DFT results

We ran RPBE on an Mo self-adatom at a close-packed step on Mo(110), Sn impurities filling alternate edge positions (remark: the same calculation in r2SCAN+rVV10 missed its lab check on metal adatoms; the adatom is metastable, as it's lower once it enters or rearranges the surface; the added element's arrangement is assumed) and found that its adsorption energy at the base of the step, with respect to an isolated atom (negative means binding) is -5.021 eV. When a single Rh adatom at an Ni-substituted B-type step of Rh(111), with every second edge atom replaced by Ni is calculated with RPBE (remark: the same calculation in r2SCAN+rVV10 missed its lab check on metal adatoms; functionals disagree on its spin; the slab's magnetism may be an artefact; the added element's arrangement is assumed), the adsorption energy at the base of the step, with respect to an isolated atom (negative means binding) is -4.379 eV. We ran r2SCAN+rVV10 on a single Ir adatom at an Sn-substituted B-type step of Ir(111), with every second edge atom replaced by Sn (remark: this method missed its lab check on metal adatoms; the adatom is metastable, as it's lower once it enters or rearranges the surface; the added element's arrangement is assumed) and found that its adsorption energy at the base of the step, with respect to an isolated atom (negative means binding) is -6.407 eV. When a single adatom of Ru at a step of type A (square microfacet) on Ru(0001), its edge row having Bi in every third site is calculated with r2SCAN+rVV10 (remark: this method missed its lab check on metal adatoms; the adatom is metastable, as it's lower once it enters or rearranges the surface; functionals disagree on its spin; the slab's magnetism may be an artefact; the added element's arrangement is assumed), the adsorption energy at the base of the step, with respect to an isolated atom (negative means binding) is -6.308 eV. When a single Mn atom adsorbed at the B step edge (triangular microfacet) of Cu(111) is calculated with PBEsol (remark: the same calculation in r2SCAN+rVV10 missed its lab check on metal adatoms), the adsorption energy at the base of the step, with respect to an isolated atom (negative means binding) is -3.641 eV. When a single Cu adatom at a close-packed step of fcc Co(100) is calculated with RPBE (remark: the same calculation in r2SCAN+rVV10 missed its lab check on metal adatoms), the adsorption energy at the base of the step, with respect to an isolated atom (negative means binding) is -3.047 eV. When Al/Al(100), single adatom at a close-packed step is calculated with r2SCAN+rVV10 (remark: this method missed its lab check on metal adatoms), the adsorption energy at the base of the step, with respect to an isolated atom (negative means binding) is -3.482 eV. We ran r2SCAN+rVV10 on a single Cu atom adsorbed at an A-type, square-microfaceted step of Pt(111) (remark: this method missed its lab check on metal adatoms; the slab's magnetism may be an artefact) and found that its adsorption energy at the base of the step, with respect to an isolated atom (negative means binding) is -4.436 eV.